| Compound | Case | Method | Result |
|---|---|---|---|
| Mo at the Σ5 (310)[001] symmetric tilt grain boundary in fcc Rh | most stable site, one solute atom per 0.91 nm² | DFT (r2SCAN) | smallest Mo-Rh spacing around the Mo solute 2.60 Å; net atomic charge of the Mo solute (Bader) 1.10 e; atomic volume of the Mo solute (Voronoi) 13.5 Å^3 |
| RhAl (CsCl prototype), Σ3 (112)[1-10] symmetric tilt grain boundary, Mo on Al site | most energetically favourable site, 1 impurity atom per 0.87 nm² | DFT (r2SCAN) | smallest Mo-Rh spacing around the Mo solute 2.56 Å; smallest Mo-Al spacing around the Mo solute 2.58 Å; net atomic charge of the Mo solute (Bader) 0.42 e; magnetic moment of the Mo solute (Hirshfeld) 1.22 Bohr magnetons; atomic volume of the Mo solute (Voronoi) 14.4 Å^3 |